Calculated properties

With PET-OMAD, harmonic, on a structure that the potential relaxed and DFT didn't, we obtain for c-boron nitride a TO phonon at Γ of 1030 cm⁻¹. Measurements on it find a zone-centre TO phonon of 130.9 meV (zincblende).
With vdW-DF-cx, we obtain for muriate of potash a TO phonon at Γ of 139 cm⁻¹. In experiments on it, the zone-centre TO phonon is 141 cm⁻¹ (NaCl structure, 300 K, inelastic neutron scattering).
With r2SCAN+rVV10, we obtain for perovskite KCuF3 in I4/mcm (remark: the highest polar mode's) a TO phonon at Γ of 500 cm⁻¹.
Calculations on cubic barium difluoride in Fm3̄m, no. 225 with vdW-DF3-opt2 yield a TO phonon at Γ of 185 cm⁻¹. Experimentally, it has a zone-centre TO phonon of 184 cm⁻¹ (fluorite, 298 K).
With HSEsol, we obtain for zinc monoxide (remark: the highest polar mode's) a TO phonon at Γ of 415 cm⁻¹. In the lab, it shows a zone-centre TO phonon of 410 cm⁻¹ (single crystal, E1, Raman spectroscopy).
With vdW-DF2, we obtain for rock-salt NaCl in Fm-3m a TO phonon at Γ of 163 cm⁻¹. When it is measured, the zone-centre TO phonon is 164 cm⁻¹ (cubic).
Calculations on rock-salt sodium fluoride with r2SCAN+D3 yield a TO phonon at Γ of 275 cm⁻¹. Experiment gives NaF (Fm-3m) a zone-centre TO phonon of 246 cm⁻¹ (far-infrared spectroscopy).
With r2SCAN-L, we obtain for fluorite-type plumbous fluoride a TO phonon at Γ of 102 cm⁻¹. Experiment gives PbF2 (Fm-3m) a zone-centre TO phonon of 106 cm⁻¹ (fluorite, 298 K).
With DFT-PBEsol, we obtain for tungsten tetrachloride oxide in I4, no. 79 (remark: the highest polar mode's) a TO phonon at Γ of 780 cm⁻¹.
Calculations on tetragonal BiOCl in P4/nmm with r2SCAN+D3 (remark: the highest polar mode's) yield a TO phonon at Γ of 488 cm⁻¹.
Calculations on caesium silver bismuth bromide double perovskite with r2SCAN+D4 (remark: the highest polar mode's) yield a TO phonon at Γ of 143 cm⁻¹.
With r2SCAN0, we obtain for B1 rubidium chloride a TO phonon at Γ of 118 cm⁻¹. In experiments on it, the zone-centre TO phonon is 116 cm⁻¹ (infrared reflectivity oscillator fit).